Computed values

Calculations on TS2 for Sc–O cleavage in ScCl$_{2}$(H$_{2}$O)-OSc(OH)$_{2}$(H$_{2}$O) (Sc$_{2}$O$_{3}$ cluster model) by F⁻ in water (3 further explicit waters, etchant at 1 mol/L, a path on which the metal first binds the new group; at this point: Sc-O breaks and H transfer) with B3LYP-D4/C-PCM yield a length of the Sc–O bond to the leaving group of 2.490 Å and a magnitude of the imaginary wavenumber of 750 cm⁻¹.